When gas-phase abstraction from Ta(CH3)3Cl2 by OH to form Ta(CH2)(CH3)2Cl2 and H2O is calculated with transition-state theory with Eckart tunneling on ωB97M-V//ωB97X-D3(BJ) (remark: not checked against measurements; overstated, as the saddle lies below the reactants; the pair may be trapped as a complex), the log10 of the reaction probability per collision (100 °C, high-pressure limit) is -0.3, the log10 of the reaction probability per collision (200 °C, high-pressure limit) is -0.9, the log10 of the reaction probability per collision (300 °C, high-pressure limit) is -1.3 and the log10 of the reaction probability per collision (400 °C, high-pressure limit) is -1.6.